First-principles data

A (001) slab of TiN (titanium(III) nitride) (8.3 Å film) was studied in GGA-PBE, where its calculated band gap equals 0.00 eV. As measured, bulk TiN (rock-salt (B1), Fm-3m) has a band gap of 0 eV (a metal, no gap).
the orthorhombic TiVSi4(110) surface (F222, orthorhombic) (8.1 Å film) was studied in revPBE, where its density of states within about 0.2 eV of the Fermi level equals 0.666 states/eV per atom.
Within DFT-LDA, a nanosheet of monoclinic Bi4S3Te3 (Cm, monoclinic) (1 layer) is found to have an energy of formation of -0.21 eV/atom.
Within GGA-PBEsol, the rhombohedral Al2NP(11-20) surface (R3m, rhombohedral) (10.3 Å film) is found to have an ionization energy of 4.89 eV.
A nanosheet of rhombohedral bismuth triselenide (2 layers) was studied in PET-OMat-S+D3(BJ) (machine-learned potential), where its cleavage energy equals 0.36 J/m2.
the tetragonal InAlN2(110) surface (I-42d, tetragonal) (5.0 Å film) was studied in GGA-PBEsol, where its ionization energy equals 5.08 eV.
Within r2SCAN+rVV10, a neutral ytterbium vacancy defect in rhombohedral NaYbS2 (R-3m, rhombohedral) (28-atom cell) (remark: 4f moments left out) is found to have a net spin moment of the cell of 2.997 μB and a largest spin moment on one atom of 0.263 μB.
Within r²SCAN, spinel cadmium indium oxide (Fd-3m, cubic) (remark: doubtful: it includes the strain energy of another functional's geometry) is found to have an energy of formation of -1.71 eV/atom.
Within GGA-PBE, the monoclinic Nb2W3Mo2(100) surface (C2/m, monoclinic) (9.9 Å film) (remark: doubtful: it includes the strain energy of another functional's geometry) is found to have a surface energy of 3.08 J/m2.
Within GGA-PBE, the tetragonal TiCrN2(110) surface (P4/mmm, tetragonal) (6.3 Å film) is found to have a surface energy of 1.12 J/m2.
the orthorhombic Si3C2Ge(100) surface (Imm2, orthorhombic) (9.7 Å film) was studied in DFT-LDA, where its calculated smallest direct gap equals 0.676 eV.
Within GGA-PBE, W substituting for Hf (site 3 of 3) in Hf5C2N3 (C2/m) (20% W) is found to have a density of states within about 0.4 eV of the Fermi level of 0.275 states/eV per atom.